Calculated properties

crystal & space group & case & functional & remark & result \\
\hline
SiH$_{3}$Cl* → SiH$_{3}$* + Cl* on Ni/Si-terminated NiSi(111) with 0.6 iPr-dad per nm² & - & 1.54 nm² cell, iPr-dad: 1,4-diisopropyl-1,4-diazabutadiene & rev-vdW-DF2 & not checked against measurements; an adsorbed state may be short-lived & reaction energy with each species adsorbed separately -1.41 eV \\
beta-Ga$_{2}$O$_{3}$ & C2/m & vanadium atom occupying a Ga lattice site, charge +1, spin 1/2, on the Ga site with 6 O at a mean 2.00 Å, about Cs symmetry, nucleus: Ga with 4 O at 1.82 to 1.89 Å, 3.34 Å from the atom with the most spin, mean of 2 alike & PBEsol on HSE06 geometries & the isotropic part lacks core polarization & isotropic hyperfine parameter a(⁶⁹Ga) 5.31 MHz; axial hyperfine coupling constant b of ⁶⁹Ga (with A∥ = a + 2b) 0.38 MHz \\
the reaction Co(Me-amd)2* → Co(CH3NC(CH3)NCH2)(Me-amd)* + H* on Co/Si-terminated CoSi2(110) & - & Me-amd: N,N'-dimethylacetamidinate & r²SCAN+rVV10//rev-vdW-DF2 & the same calculation in rev-vdW-DF2 missed its lab check; may be bound too weakly, as this method favours another spin & reaction barrier measured from the adsorbed reactant 0.92 eV; transition-state energy relative to the gas-phase reactant -2.85 eV \\
Pd cluster with 3 atoms on Pt(111) & - & lowest flat-lying form & r²SCAN+rVV10 & the program warned about an electronic state & minimum Pd-Pd interatomic distance in the cluster 2.77 angstrom; nearest-neighbour distance to surface Pt 2.61 angstrom; net Bader charge of the cluster 0.25 e; cluster net spin magnetic moment from Hirshfeld analysis 0.0 Bohr magnetons; binding energy of the cluster to the surface, relative to the free cluster in the same frozen geometry (positive if bound) 8.20 eV \\
AlOs & Pm$\bar{3}$m & bound I–vacancy pair, with the vacancy on the Os site,, I next to 8 Al and 6 Os & DFT-r2SCAN & - & lowest of the three local vibrational mode energies of I (host atoms fixed) 15 meV; intermediate ħω of the three localized I modes in a rigid host lattice 15 meV; highest of the three localised-mode energies of iodine (frozen host) 15 meV \\
bare Cu(111) slab & - & Si atom (bonded to 2 H and 2 N, and to 2 Cu of the surface) of intact adsorbed SiH2(NEt2)2, coverage 0.67 per nm² & r²SCAN ΔSCF on r²SCAN+rVV10 geometries & its lab check passed, but had no case like this & Si 2p3/2 binding energy (referenced to the Fermi level, calibrated to one measured line) 100.73 eV \\
InP & - & complex formed by a missing P atom and a Cd atom occupying an In lattice site (VP–CdIn), charge 0 & DFT-r2SCAN & such values missed their lab check, which had only other elements; one k-point can split like atoms by about 0.3 eV & average change in indium 3d binding energy from its perfect-crystal value for 2 atoms 3.0 Å from the defect center (initial-state approximation) 0.44 eV; P 2p binding energy shift from the defect-free crystal in the initial-state approximation, for one atom 3.1 Å from the defect centre (lower value of 2 site types at this distance) -0.23 eV; phosphorus 2p initial-state chemical shift in binding energy, referenced to the perfect lattice and averaged over the 2 atoms in the higher-valued of 2 distinct sets lying 3.1 Å from the centre of the defect -0.17 eV; initial-state In 3d core-level binding energy shift relative to the pristine crystal for an atom 3.7 Å from the defect center 0.74 eV; average change in phosphorus 2p binding energy from its perfect-crystal value for 2 atoms 4.2 Å from the defect center (initial-state approximation) 0.10 eV; average change in phosphorus 2p binding energy from its perfect-crystal value for 2 atoms 4.3 Å from the defect center (initial-state approximation) -0.08 eV \\
Ti2AlN & P63/mmc & Ag migration by the vacancy mechanism, on Al's site, paired with a vacancy of Al & PBEsol on r²SCAN geometries & not checked against measurements; activation energies built on it missed their lab check & migration energy in the (001) plane 0.77 eV; highest saddle-point energy for solute jumps, relative to the most stable solute–vacancy pair 0.67 eV \\
N2 adsorbed on hydroxylated bixbyite In2O3(111), with 3.4 bridging OH per nm² & - & coverage 0.56 per nm², intact & HSE06-D3//r²SCAN+rVV10 & not checked against measurements & adsorption energy (negative if bound) -0.21 eV \\
reaction Al(EtCp)I* → AlI* + (EtCp)* on Al-terminated NiAl(100) & - & - & r²SCAN+rVV10//rev-vdW-DF2 & this method puts whole depositions too far uphill; an adsorbate's ring lies on the surface, and has nearly left its metal & reaction energy with each species adsorbed separately -1.04 eV \\
gas-phase dissociative ionization e⁻ + Zn(SMe)2 → Zn(SMe) + SMe⁺ (rearranged) + 2 e⁻ & - & - & r²SCAN-D4//ωB97X-D3(BJ) & not checked against measurements & thermodynamic threshold energy at 0 K 11.19 eV \\
AlN(0001) with 75% of the surface Al atoms terminated by OH and 25% by H$_{2}$O, after adsorption of 4.0 HF/nm² & - & 1.00 nm² cell & r²SCAN+rVV10 & a rebuilt layer, which a real surface needn't reach; from a provisional projection; the polar slab has an unscreened field; the starting surface has a lower form & average Al-N back-bond ICOHP before surface modification (bonds that stay intact, surface Al that receives 1 added F) -5.58 eV; final-state average ICOHP of the unbroken back bonds to N of surface Al atoms having 1 added F neighbors -5.71 eV \\
GaN & - & complex formed by an O atom occupying a N lattice site and a Be atom occupying a Ga lattice site (ON–BeGa), charge 0, atom: O with 3 Ga at 1.95 Å and 1 Be at 2.34 Å, part of the defect & r²SCAN ΔSCF & such values missed their lab check & O 1s core-level shift with respect to O_N in the +1 charge state -0.95 eV; initial-state contribution to the O 1s core-level shift relative to substitutional O on the N site in charge state +1 -1.07 eV; final-state contribution to the O 1s core-level shift relative to O on the N site in charge state +1 0.12 eV \\
monoanion/dianion couple of [VF$_{5}$(OH)] in water & - & - & ωB97M-V/SMD//B3LYP-D4 with no outer waters and a literature proton hydration energy & this method missed its lab check; the method's mean absolute error on like measurements is 0.49 V & E° vs SHE 1.77 V \\
a-Ta$_{72}$Si$_{18}$C$_{10}$ & - & melt-quenched, atoms at rest & PBEsol + Kubo-Greenwood & the same calculation in r2SCAN missed its lab check on glasses; a learned potential made the glass & resistivity at 0 K 171 micro-ohm cm \\
Al(CH3)2 adsorbed on Al/Sc-terminated Al3Sc(111) precovered with 5.2 I per nm² & - & 1.16 nm² cell & optB88-vdW//rev-vdW-DF2 & the same calculation in rev-vdW-DF2 missed its lab check on clean surfaces; the layer rearranges into a higher form than its reference, and a lower one may exist & E$_{f}$ [reference phases: Al(s), CH$_{4}$(g), H$_{2}$(g)] 0.47 eV; adsorption energy penalty vs. the clean surface (positive = weaker binding) 0.33 eV \\
non-crystalline Ga-Zn oxide of metal composition Ga:Zn = 1:1 & - & O atom (bonded to 2 Ga and 1 Zn; 3.06 Å from the defect) at an O vacancy (charge +2; the missing O was bonded to 2 Ga and 1 Zn; nearest metals Ga at 2.0 Å, Ga at 2.1 Å, Zn at 2.5 Å, Ga at 3.3 Å and Ga at 3.4 Å) & DFT-r2SCAN & not checked against measurements; a learned potential made the glass; without the cell's charged background, about 0.2 eV higher per unit of positive charge; with the core hole its sign may differ & initial-state O 1s binding energy relative to the average for oxygen in the defect-free film 0.48 eV; O 1s BE shift (initial state only, same atom, defective minus pristine) 0.39 eV \\
shorted FeCAP made of (111)-oriented Pca21 HfO$_{2}$ and Co(0001) electrodes & - & 6 cation planes thick, hcp Co strained to fit the film, abrupt single-domain model, polarization counted from cubic fluorite & r²SCAN+rVV10 & not checked against measurements & bulk ⟨Δz⟩ (mean out-of-plane polar cation–anion offset) 0.17 angstrom \\
amorphous mixed oxide of indium, gallium and zinc in the atomic proportions 2:1:3 & - & O atom (bonded to 2 In, 1 Ga and 1 Zn; 2.71 Å from the defect) at an O vacancy holding one H (charge -1; as H on metal; the missing O was bonded to 2 In and 2 Zn; nearest metals Zn at 1.8 Å, Zn at 1.9 Å, In at 2.4 Å, In at 3.1 Å and Zn at 3.5 Å) & DFT-r2SCAN & not checked against measurements; a learned potential made the glass; the structure isn't a minimum in HSE06; it may ionize in a larger cell; metals trap two of the electrons, and in HSE06 such forms are almost never as stable as charge +1; without the cell's charged background, about 0.2 eV higher per unit of positive charge; with the core hole its sign may differ & initial-state O 1s binding energy relative to the average for oxygen in the defect-free film 0.27 eV; O 1s BE shift (initial state only, same atom, defective minus pristine) 0.28 eV \\
InGaZnO4 & P2/m & Sn on Ga's site next to a vacancy of Zn, with its cations ordered, net spin 1 μB at charge 0 and 0 μB at charge -1 & HISS & one charge is never the lowest (negative U); such barriers missed their lab check, and real ones can be far lower & ΔE$_{b}$ for electron capture, q = 0 (classical, from potential energy curves along the configuration coordinate) 0.31 eV; Marcus barrier for electron capture in charge state 0 0.37 eV; hole capture barrier from Marcus theory (initial charge state -1) 0.01 eV \\
WC & P$\bar{6}$m2 & Pd atom occupying a W lattice site (PdW) & RPBE on r²SCAN geometries & not checked against measurements & heat of solution of palladium (references: bulk Pd and bulk W) 3.56 eV \\
Al,Cl-codoped polar orthorhombic ZrO$_{2}$ (Pca2₁) with Al on 3.12% of cation sites and Cl on 1.56% of anion sites & - & stress-free, one quasi-random Zr31AlO63Cl cell & HSE06 on r²SCAN+rVV10 geometries & not checked against measurements & calculated electronic band gap (counting any defect levels) 5.47 eV \\
pristine GaAs (110) facet & - & Ti atom (in C6H18N3Ti; bonded to 3 N, and to As of the surface) of the adsorbed product of the step Ti(NMe2)4 → Ti(NMe2)3* + NMe2*, coverage 0.74 per nm² & r²SCAN ΔSCF on r²SCAN+rVV10 geometries & its lab check passed, but had no case like this; its calibration, in a metal, may not carry over; the product may have lower forms; less sure, as electrons probably drifted into a level that the hole pulls down; less sure for a transition metal in a compound & Ti 2p3/2 core ionization energy (relative to the vacuum level of the surface with no adsorbate, calibrated using one experimental peak) 460.69 eV \\
amorphous In-Ga-Zn oxide (In:Ga:Zn = 5:1:6) & - & O atom (bonded to 2 In and 2 Zn; 3.41 Å from the defect) at interstitial H (charge +1; as a hydroxyl; nearest metals Zn at 2.4 Å, Ga at 2.5 Å, In at 2.7 Å, In at 2.7 Å and In at 3.0 Å) & DFT-r2SCAN & such values missed their lab check; a learned potential made the glass; includes a lasting rearrangement of the glass; the sign means little, as η is near 1 & ¹⁷O quadrupole coupling constant (C_Q) 0.77 MHz; EFG tensor asymmetry 0.92 \\